Calculated properties

formula & space group & case & method & result \\
\hline
YCuNiGe$_2$ & I$\bar{4}$m2 & - & HSE & DOS within ~0.2 eV of E$_F$ 0.271 states/eV per atom \\
Fe$_2$IrCo$_2$NiGa$_2$ & P$\bar{4}$m2 & - & GGA-PBEsol & DOS within ~0.2 eV of E$_F$ 0.573 states/eV per atom; spin polarization around the Fermi energy -41.34 %; Hill-averaged shear modulus G$_H$ 77.91 GPa; modulus of elasticity (Hill average) 208.5 GPa; C$_{11}$ 307.3 GPa; C$_{12}$ 125.8 GPa \\
ZrV$_2$Te$_4$ & C2/m & at the lattice parameters of TiV$_2$Te$_4$ & GGA-PBEsol & DOS within ~0.2 eV of E$_F$ 0.666 states/eV per atom; spin polarization around the Fermi energy 6.79 %; largest local magnetic moment (spin contribution) 1.187 μB \\
CaCuAs & I4$_1$md & - & r²SCAN & DOS within ~0.2 eV of E$_F$ 0.232 states/eV per atom \\
Hg$_2$PoTe & P4/mmm & +3% axial strain in the [110] direction & HSE & DOS within ~0.2 eV of E$_F$ 0.479 states/eV per atom; mean carrier speed at the Fermi energy 7.695 10⁵ m/s; stress along the uniaxial loading direction (positive for tension) 2.009 GPa \\
PtCo2Ni2Al5 & R3m & - & r²SCAN & DOS within ~0.2 eV of E$_F$ 0.260 states/eV per atom \\
MgZr$_3$Ir$_2$NiIn$_2$ & Amm2 & - & HSE12s & DOS within ~0.2 eV of E$_F$ 0.444 states/eV per atom \\
Ti$_4$C$_2$AsSe & P$\bar{6}$m2 & at the lattice parameters of Hf$_4$C$_2$AsSe & r²SCAN & DOS within ~0.2 eV of E$_F$ 0.545 states/eV per atom \\
TlPtBiO6 & P312 & +1.6% biaxial strain in the (10-10) plane & r²SCAN & DOS within ~0.2 eV of E$_F$ 0.168 states/eV per atom; E(ε) − E(0) 3.675 meV atom⁻¹; half-trace of the in-plane stress tensor (compression negative) 2.947 GPa \\
Mg$_6$BiSbN & F$\bar{4}$3m & (001) plane strained biaxially by +2% & LAK & DOS within ~0.2 eV of E$_F$ 0.369 states/eV per atom \\
Hf$_3$TiFe$_2$ & Amm2 & at the lattice parameters of Hf$_3$TiRu$_2$ & BLYP & DOS within ~0.2 eV of E$_F$ 1.221 states/eV per atom; spin polarization around the Fermi energy -2.32 %; largest local magnetic moment (spin contribution) 0.813 μB \\
LaAlSi2 & P-3m1 & - & r2SCAN-L & DOS within ~0.2 eV of E$_F$ 0.301 states/eV per atom \\
ReNiSn & F-43m & on the lattice of MnNiSn & GGA-PBEsol & DOS within ~0.2 eV of E$_F$ 1.219 states/eV per atom; mean carrier speed at the Fermi energy 2.254 10⁵ m/s; spin polarization around the Fermi energy -41.87 %; Hill-averaged shear modulus G$_H$ 56.07 GPa; modulus of elasticity (Hill average) 154.0 GPa; C$_{11}$ 285.3 GPa \\
MnPt$_2$Sb & Fm$\bar{3}$m & - & DFT-LDA & DOS within ~0.2 eV of E$_F$ 0.601 states/eV per atom; mean carrier speed at the Fermi energy 5.459 10⁵ m/s; spin polarization around the Fermi energy -14.19 %; largest local magnetic moment (spin contribution) 3.779 μB \\
Ti$_3$MoAl$_2$ & P4/mmm & - & LAK & DOS within ~0.2 eV of E$_F$ 0.593 states/eV per atom \\
Pd$_2$Pb & P6$_3$/mmc & - & SCAN+rVV10 & DOS within ~0.2 eV of E$_F$ 0.464 states/eV per atom \\